First-principles data

## monoclinic CuGeSe$_{3}$ in P2$_{1}$/m
r²SCAN+rVV10 results
mean Bader basin volume (Cu): 14.6 Å³
mean Bader basin volume (Ge): 15.7 Å³
mean Bader basin volume (Se): 29.3 Å³

## orthorhombic Rb(N$_{2}$)(N$_{3}$) in Pmmn
r²SCAN+rVV10 results
mean Bader basin volume (Rb): 26.9 Å³
mean Bader basin volume (N): 16.2 Å³

## hexagonal Zr$_{6}$GaP$_{2}$ in P$\bar{6}$2m
DFT (r2SCAN) results
mean Bader basin volume (Zr): 17.3 Å³
mean Bader basin volume (Ga): 21.8 Å³
mean Bader basin volume (P): 24.2 Å³

## orthorhombic KNa$_{2}$BS$_{3}$ in Pmmn
r²SCAN+rVV10 results
mean Bader basin volume (K): 24.7 Å³
mean Bader basin volume (Na): 9.5 Å³
mean Bader basin volume (B): 4.9 Å³
mean Bader basin volume (S): 39.1 Å³

## tetragonal TaCuSn$_{2}$ in P4/nmm
DFT (r2SCAN) results
mean Bader basin volume (Ta): 17.6 Å³
mean Bader basin volume (Cu): 13.8 Å³
mean Bader basin volume (Sn): 21.4 Å³

## orthorhombic BaYCuSeS$_{2}$ in Cmcm
DFT (r2SCAN) results
mean Bader basin volume (Ba): 26.7 Å³
mean Bader basin volume (Y): 14.5 Å³
mean Bader basin volume (Cu): 13.8 Å³
mean Bader basin volume (Se): 30.5 Å³
mean Bader basin volume (S): 30.8 Å³

## tetragonal AuZn in I4$_{1}$/amd
DFT (r2SCAN) results
mean Bader basin volume (Au): 19.5 Å³
mean Bader basin volume (Zn): 11.8 Å³

## tetragonal Ca$_{2}$Ni$_{4}$GaSi$_{3}$ in P$\bar{4}$m2
DFT (r2SCAN) results
mean Bader basin volume (Ca): 12.5 Å³
mean Bader basin volume (Ni): 15.6 Å³
mean Bader basin volume (Ga): 15.2 Å³
mean Bader basin volume (Si): 16.7 Å³

## monoclinic La$_{6}$As$_{2}$P$_{3}$Se in C2/m
r²SCAN+rVV10 results
mean Bader basin volume (La): 22.7 Å³
mean Bader basin volume (As): 35.2 Å³
mean Bader basin volume (P): 33.0 Å³
mean Bader basin volume (Se): 33.7 Å³

## Sc3TiRu4 in R-3m
DFT (r2SCAN) results
mean Bader basin volume (Sc): 9.8 Å³
mean Bader basin volume (Ti): 9.8 Å³
mean Bader basin volume (Ru): 21.7 Å³

## TlAgS3 in Pnma
r²SCAN+rVV10 results
mean Bader basin volume (Tl): 27.3 Å³
mean Bader basin volume (Ag): 22.1 Å³
mean Bader basin volume (S): 23.1 Å³

## triclinic Cs$_{2}$Sb$_{2}$Se$_{5}$ in P$\bar{1}$
r²SCAN+rVV10 results
mean Bader basin volume (Cs): 38.9 Å³
mean Bader basin volume (Sb): 29.2 Å³
mean Bader basin volume (Se): 35.1 Å³

## LaCeMg2Hg4 in R-3m
DFT (r2SCAN) results
mean Bader basin volume (La): 22.6 Å³
mean Bader basin volume (Ce): 21.8 Å³
mean Bader basin volume (Mg): 8.7 Å³
mean Bader basin volume (Hg): 34.4 Å³

## tetragonal Ti$_{2}$Fe$_{5}$AlB$_{2}$ in P4/mbm
DFT (r2SCAN) results
mean Bader basin volume (Ti): 9.2 Å³
mean Bader basin volume (Fe): 13.1 Å³
mean Bader basin volume (Al): 6.6 Å³
mean Bader basin volume (B): 8.6 Å³

## C10H14AgNO6S in P21
r²SCAN+rVV10 results
mean Bader basin volume (Ag): 22.4 Å³
mean Bader basin volume (C): 9.9 Å³
mean Bader basin volume (O): 17.9 Å³
mean Bader basin volume (N): 14.1 Å³
mean Bader basin volume (H): 3.8 Å³
mean Bader basin volume (S): 5.0 Å³

## orthorhombic Y$_{4}$GeSe$_{2}$ in Cmcm
r²SCAN+rVV10 results
mean Bader basin volume (Y): 19.0 Å³
mean Bader basin volume (Ge): 39.0 Å³
mean Bader basin volume (Se): 31.5 Å³

## Zr4AgIn5 in P4/mmm
DFT (r2SCAN) results
mean Bader basin volume (Zr): 18.4 Å³
mean Bader basin volume (Ag): 19.7 Å³
mean Bader basin volume (In): 24.3 Å³

## tetragonal TaNb$_{14}$Sb in P4/mmm
DFT (r2SCAN) results
mean Bader basin volume (Ta): 19.0 Å³
mean Bader basin volume (Nb): 17.8 Å³
mean Bader basin volume (Sb): 24.4 Å³

## La2MgCBi in P4/mmm
r²SCAN+rVV10 results
mean Bader basin volume (La): 23.9 Å³
mean Bader basin volume (Mg): 8.8 Å³
mean Bader basin volume (C): 23.3 Å³
mean Bader basin volume (Bi): 46.0 Å³

## orthorhombic Ti$_{4}$VCo$_{3}$ in Pmmm
DFT (r2SCAN) results
mean Bader basin volume (Ti): 10.6 Å³
mean Bader basin volume (V): 15.6 Å³
mean Bader basin volume (Co): 17.7 Å³

## trigonal Ba$_{2}$Mg$_{12}$Ga$_{7}$ in P$\bar{3}$
DFT (r2SCAN) results
mean Bader basin volume (Ba): 28.9 Å³
mean Bader basin volume (Mg): 8.8 Å³
mean Bader basin volume (Ga): 46.6 Å³

## tetragonal MoRh$_{6}$Ga in P4/mmm
DFT (r2SCAN) results
mean Bader basin volume (Mo): 12.2 Å³
mean Bader basin volume (Rh): 14.7 Å³
mean Bader basin volume (Ga): 11.2 Å³

## NaAlGe in P4/nmm
DFT (r2SCAN) results
mean Bader basin volume (Na): 10.3 Å³
mean Bader basin volume (Al): 9.5 Å³
mean Bader basin volume (Ge): 43.3 Å³

## tetragonal MgCoRu$_{2}$C in P4/mmm
DFT (r2SCAN) results
mean Bader basin volume (Mg): 5.2 Å³
mean Bader basin volume (Co): 12.3 Å³
mean Bader basin volume (Ru): 18.3 Å³
mean Bader basin volume (C): 7.8 Å³